DFT results

InGa5Al4P6Sb4 (space group Cm) / PBEsol / energy of mixing ΔE_mix (reference states: In3Al2P3Sb2 and Ga3Al2P3Sb2, both in space group R3m) -1.619 meV atom⁻¹